Computed values

We ran DFT (PBEsol) on the (010) surface of TiGeO4 in Cmmm (12.9 Å film) and found that its ionisation energy is 7.79 eV.
We ran DFT (LDA) on a two-dimensional structure of alpha-molybdenum trioxide in Pnma (2 layers) and found that its ionisation energy is 8.55 eV. Measurements on MoO3 (Pnma) find an ionisation energy of 9.5 eV.